Simulation summary

Sn2SeI2 (R-3m, rhombohedral) was studied in HSE, where its calculated single-layer band gap equals 1.43 eV.
Na2PtO6H6 (P-3, trigonal) was studied in r2SCAN+rVV10, where its calculated single-layer band gap equals 3.60 eV and its calculated monolayer bandgap with SOC equals 3.41 eV.